Compound & Symmetry & System & Theory & Computed energy band gap [eV] \\
\hline
Cu2BaO2 & I41/amd & - & LDA & 1.3 \\
MgLaGeI & R-3m & - & HSE06+D3(BJ) & 1.3 \\
Mo3MnIn2C2 & P3m1 & - & r2SCAN & 0.0 \\
ScSb3Se4Te2 & - & free-standing 2D crystal, uniaxial strain of +3% in the sheet plane, transverse to the shortest primitive vector & LAK & 1.2 \\